Simulation summary

With r2SCAN meta-GGA, we obtain for orthorhombic Sn₃Ir₂NiSc₂La in Amm2 a main component V_zz of the EFG tensor at Ir of 39.5 ×10²¹ V/m², a quadrupole asymmetry parameter for iridium of 0.02, an abs(C_Q) for Ir of 779 MHz and a highest zero-field quadrupole resonance frequency of the Ir nuclei of 389 MHz.
Calculations on the random-alloy phase of Ge₀.₇₅Ir₀.₂₅O₂ in P4₂/mnm with HSE06 hybrid DFT yield a calculated E_gap of 1.3 eV.